* low-density a-InGaZnO4 model with ρ = 4.75 g·cm⁻³, O atom (bonded to 2 In and 2 Zn; 2.83 Å from the defect) at an O vacancy holding one H (charge -1; as H on metal; the missing O was bonded to 1 In and 3 Zn; nearest metals Zn at 1.7 Å, In at 2.0 Å, Zn at 2.3 Å, Zn at 3.1 Å and Zn at 3.2 Å): LAK on r²SCAN geometries (remark: such values missed their lab check; a learned potential made the glass; it may ionize in a larger cell; metals trap two of the electrons, and in HSE06 such forms are almost never as stable as charge +1) ¹⁷O C_Q 2.70 MHz